Calculated properties

PBE gives α-Fe2O3 a ρ_calc of 5.28 g/cm³, an energy above the lowest-energy combination of other phases of -22 meV/atom and a cohesive energy E_c of 5.12 eV per atom. In experiments on it, the density is 5.2 g/cm³ (haematite) and the cohesive energy is 5.04 eV per atom (heats of formation). r2SCAN+rVV10 gives Y4BiO4Cl (space group Cmmm, no. 65) a ρ_calc of 5.91 g/cm³ and a cohesive energy E_c of 6.50 eV per atom. r2SCAN+D4 predicts that C2N2Se2 (space group P21212) has a ρ_calc of 2.89 g/cm³ and an energy above the lowest-energy combination of other phases of 613 meV/atom. r2SCAN gives Zr8Ti (space group P-62m, no. 189) a ρ_calc of 6.37 g/cm³, an energy above the lowest-energy combination of other phases of 22 meV/atom, a cohesive energy E_c of 5.56 eV per atom and a density of states at the Fermi level of 0.88 per eV per atom. r2SCAN+rVV10 predicts that TlTi2SbO6 (space group R3, no. 146) has a ρ_calc of 5.48 g/cm³, an energy above the lowest-energy combination of other phases of 17 meV/atom and a cohesive energy E_c of 5.71 eV per atom. PBE gives Pr3Mg3Cu2Ag (space group P-62m, no. 189) a ρ_calc of 5.57 g/cm³ and a density of states at the Fermi level of 0.99 per eV per atom. r2SCAN predicts that YScIn (space group Pnma, no. 62) (no spin) has a ρ_calc of 5.20 g/cm³, a cohesive energy E_c of 3.97 eV per atom and a density of states at the Fermi level of 1.00 per eV per atom. r2SCAN+rVV10 predicts that InTaS3I (space group P2) (no spin) has a ρ_calc of 5.16 g/cm³, a cohesive energy E_c of 4.45 eV per atom and a density of states at the Fermi level of 0.307 per eV per atom. PBE gives CoGa2 (space group Cmmm, no. 65) a ρ_calc of 7.45 g/cm³, an energy above the lowest-energy combination of other phases of -12 meV/atom, a cohesive energy E_c of 3.69 eV per atom and a density of states at the Fermi level of 0.43 per eV per atom. r2SCAN gives RuGa2 (space group I4/mmm, no. 139) a ρ_calc of 9.53 g/cm³, an energy above the lowest-energy combination of other phases of 76 meV/atom, a cohesive energy E_c of 4.35 eV per atom and a density of states at the Fermi level of 0.11 per eV per atom. r2SCAN predicts that Sc2CrWO6 (space group R32, no. 155) has a ρ_calc of 6.28 g/cm³, an energy above the lowest-energy combination of other phases of 197 meV/atom and a cohesive energy E_c of 6.48 eV per atom. r2SCAN gives GdRh2Si (space group Pnma, no. 62) a ρ_calc of 9.68 g/cm³, an energy above the lowest-energy combination of other phases of 68 meV/atom, a cohesive energy E_c of 5.89 eV per atom and a density of states at the Fermi level of 0.29 per eV per atom. r2SCAN+U predicts that MnCrTi2O6 (space group P1) has a ρ_calc of 4.70 g/cm³. r2SCAN gives CaO2 (space group C2/c, no. 15) a ρ_calc of 3.15 g/cm³, an energy above the lowest-energy combination of other phases of -2 meV/atom and a cohesive energy E_c of 4.75 eV per atom. In the lab, CaO2 (I4/mmm) shows a density of 3.23 g/cm³. r2SCAN+D4 predicts that C5H3NCl4 (space group P1, no. 1) has a ρ_calc of 1.66 g/cm³ and an energy above the lowest-energy combination of other phases of 262 meV/atom. r2SCAN+D4 gives H2SO4 (space group C2/c) a ρ_calc of 2.20 g/cm³ and an energy above the lowest-energy combination of other phases of -32 meV/atom.